- orthorhombic Sc3IrGa2AlGe2 (space group Amm2, #38): DFT-r2SCAN real permittivity ε′ at 633 nm 15, imaginary part of the dielectric constant at a wavelength of 633 nm 19
- CO2 (space group R-3c): r2SCAN+rVV10 electron effective mass 0.70 m₀
- tetragonal Nb5W4Fe (space group P4/mmm, #123): DFT-r2SCAN resistivity–mean free path product along the worst axis 19.3 ×10⁻¹⁶ Ω m²
- orthorhombic Cu3CoO6 (space group Cmmm, #65): r2SCAN+U normalized volume derivative of the magnetic moment, (V/M)(dM/dV) 0.32, bulk modulus B 180 GPa
- triclinic Ti6Ni5Ga (space group P-1, #2): DFT-r2SCAN number of electrons in occupied 4p states per Ga atom 2.8, gallium 4p band centre (filled states only, Fermi level at zero) -3.04 eV
- hexagonal Ba3Sr3Ca (space group P6_3/m, #176): DFT-r2SCAN magnetic moment 0.01 Bohr magnetons per atom
- monoclinic Ag5Zn2Al5 (space group C2/m, #12): DFT-r2SCAN atomic volume 16.1 Å3/atom
- hexagonal ZrNiCuAl (space group P6_3mc, #186): DFT-r2SCAN principal EFG component V_zz at the Al site 4.07 ×10²¹ V/m², electric field gradient asymmetry η at the aluminum nucleus 0.00, size of the Al NMR quadrupolar coupling C_Q 14.4 MHz, highest Al NQR frequency 4.33 MHz